First-principles data

antiperovskite Sc3InN, neutral scandium-site vacancy, Sc-rich conditions by r2SCAN meta-GGA -> formation energy 2.12 eV
barium hafnium nitride (BaHfN2) (P4/nmm, #129), neutral nitrogen-site vacancy, N-rich chemical potential, lattice site 2c, frac. coords. [0.25, 0.25, 0.68] by r2SCAN meta-GGA -> formation energy 3.60 eV
C18H18ClFeN (P-1, #2), neutral hydrogen-site vacancy, Wyckoff 2i, x = 0.25, y = 0.16, z = 0.52, hydrogen-rich growth by r2SCAN+rVV10 -> formation energy 1.59 eV
calcium copper zinc phosphide (Ca2CuZn2P3) (P63/mmc, #194), neutral phosphorus-site vacancy, Wyckoff position 4f (1/3, 2/3, 0.07), P-rich conditions by r2SCAN meta-GGA -> formation energy 3.45 eV